r²SCAN+rVV10 gives CdSbP in C2, No. 5 (absolute temperature 600 K) a third-order force as a percentage of the second-order force for classical thermal displacements of 27, a four-phonon share of heat-carrying phonon scattering in per cent of 17 and a coherences' conductivity κC as a percentage of total lattice thermal conductivity of 8.
r²SCAN gives wurtzite BeSe (absolute temperature 300 K) a third-order force as a percentage of the second-order force for classical thermal displacements of 16, a four-phonon share of heat-carrying phonon scattering in per cent of 7 and a coherences' conductivity κC as a percentage of total lattice thermal conductivity of 0.00.
r²SCAN predicts that stannite HgCu2GeS4 (absolute temperature 300 K) has a third-order force as a percentage of the second-order force for classical thermal displacements of 23, a four-phonon share of heat-carrying phonon scattering in per cent of 31 and a coherences' conductivity κC as a percentage of total lattice thermal conductivity of 7.
r²SCAN gives Ca3K2Si3O10 in C2/c, No. 15 (absolute temperature 300 K) a third-order force as a percentage of the second-order force for classical thermal displacements of 15, a four-phonon share of heat-carrying phonon scattering in per cent of 19 and a coherences' conductivity κC as a percentage of total lattice thermal conductivity of 43.